Simulation summary

formula, space group, case, functional, remark, calculated VBM–CBM gap [eV]
In5GaAs4Sb2, C222, -, HSE, -, 0.2
Ca2Co3Au, R-3m, -, HSE, -, 0.0
RbCa2O6I, "R-3, rhombohedral", -, HSE, -, 4.5
Rb2LiIrCl6, "I4/m, tetragonal", -, rMS-RPBEl, doubtful, 1.7
Ba2AgP, R-3m, -, AM05, -, 0.8
AgHgSbO4, "I-4, tetragonal", -, GGA-PBEsol, -, 0.0
RuPd2NiGe2, "P-4m2, tetragonal", +1% uniaxial strain along [001], HSE, -, 0.0
La2O2Te, I4/mmm, -, r²SCAN, -, 2.5